Calculated properties

DFT (PBE) gives N2OSiZr [Cc, #9] (remark: doubtful) a hole effective mass (harmonic mean over directions) of 1.965 m_e. HSE06 hybrid DFT predicts that the (11-20) surface of ScAlN2 [P3m1] (10.0 Å film) has a calculated smallest valence-to-conduction band gap at the same k-point of 3.216 eV.